[DFT-r2SCAN] cubic hafnium mononitride (space group Fm-3m), Br bound to the N vacancy (remark: not checked against measurements; the small cell strains the interstitial, raising its energy): log10 of the vacancies per host atom needed to trap half of the Br (100 °C) = -76.1, log10 of the vacancies per host atom needed to trap half of the Br (400 °C) = -41.9, log10 of the vacancies per host atom needed to trap half of the Br (800 °C) = -26.1